Calculated properties

* cubic ordered In0.75Al0.25As (#215), Mg-for-In substitution, at the chemical potential limit most favorable to the defect: r2SCAN+rVV10 with HSE06 band edges defect formation energy ΔHD,q (q = 0, EF = EV) 0.94 eV, defect formation energy ΔHD,q (q = -1, EF = EV) 0.98 eV